DFT results

tantalum disilicide (space group P6₂22, No. 180), off-center Cl on the Ta site
functional: PBEsol + defect scattering theory
remark: not checked against measurements
isotropic average of the dilute-limit defect resistivity per at.%: 64.3 μΩ cm per at.%

Al (space group Fm-3m), Si on Al's site at the intrinsic stacking fault on (111), relative to its site in the bulk
functional: RPBE on rescaled r²SCAN geometries (VASP)
remark: not checked against measurements
site energy ΔE in a hexagonal (ABA) stacking environment, 1.2 Å from the central plane of the planar defect: -0.035 eV
site energy ΔE in a cubic (ABC) stacking environment, 3.5 Å from the central plane of the planar defect: -0.003 eV

amorphous In-Zn oxide (In:Zn = 1:1), In atom (bonded to 5 O at 2.07 to 2.30 Å), defect-free, quenched sample 4
functional: r²SCAN with semicore states
remark: such values missed their lab check, which had only other elements; a learned potential made the glass; the sign means little, as η is near 1
quadrupole coupling constant C_Q of ¹¹⁵In: -220 MHz

hafnium disilicide (space group Cmcm, No. 63), point defect C_Si, Si (4c), 1NN: Si, 2.39 Å
functional: r²SCAN
ΔV_rel, 216-site supercell: -10.2 Å^3
distance from the point-defect atom to the closest silicon atom: 2.04 angstrom
displacement of the C defect atom from its site center: 0.30 angstrom
QTAIM charge of the C defect atom: -2.04 e

Si-O hydrolysis step in acidic wet etching of SiO₂ (modeled by the Si(OH)F₂-OSi(OH)₃ cluster) with aqueous H₃O⁺, 3 extra explicit H2O, [etchant] = 1 M, associative pathway
functional: ωB97M-V/C-PCM//B3LYP-D4
remark: this method missed its lab check; probably too high, as the hydronium must stay beside the bond
reactant-complex free energy at 25 °C, referenced to the free reactants: 31.4 kJ mol⁻¹
G_rel of the 1st TS (forming Si–O bond, 25 °C, zero at separated reactants): 55.1 kJ mol⁻¹
relative free energy ΔG of the adduct IM1 at 25 °C (separated reactants taken as zero): 53.1 kJ mol⁻¹
G(TS2) − G(separated reactants) for H transfer at 25 °C: 82.7 kJ mol⁻¹
ΔG(separated reactants → adduct Int2) at 25 °C: 77.3 kJ mol⁻¹
Gibbs free energy change at 25 °C from the isolated reactants to the third transition state (transfer of hydrogen): 79.7 kJ mol⁻¹

B at the (11-23)[1-100] symmetric tilt grain boundary in hcp Ru, interstitial site, solute coverage 1.21 atoms/nm²
functional: r²SCAN
minimum B-Ru distance: 2.14 angstrom
QTAIM (Bader) atomic charge of the B solute: -0.18 e
expansion normal to the boundary relative to the clean boundary: 0.05 angstrom

first intermediate in the cleavage of the Si–Ge bond of the SiGe cluster model Si(GeH₃)(OH)₂-GeH₃ by OH⁻ in water, 3 further explicit waters, etchant at 1 mol/L, associative path; at this point: adduct
functional: ωB97M-V/SMD//B3LYP-D4
WBI of the Si–Ge bond to the leaving group: 0.70
IAO partial charge of the central Si: 1.29 e
IAO charge on the leaving Ge: -0.01 e

O absorbed interstitially just under the Si-terminated (112) surface of WSi₂ (tetragonal), least strongly bound atom of the O adlayer (4.8 nm⁻², 4 per cell), lowest-energy site at a depth of 2.15 to 4.3 Å, other adatoms remaining on the surface
functional: rev-vdW-DF2
remark: this method missed its lab check on pure metals
energy relative to adsorbed O: 4.05 eV